Computed values

Q: What does M06-SX give for HgK$_{2}$Se (Fm$\bar{3}$m, no. 225)?
A: The calculated band gap E$_{g}$ is 2.5 eV.

Task: estimate the HSE06 result for CaCuIrSi$_{2}$ (I$\bar{4}$m2, no. 119).
Answer: calculated band gap E$_{g}$ 0.0 eV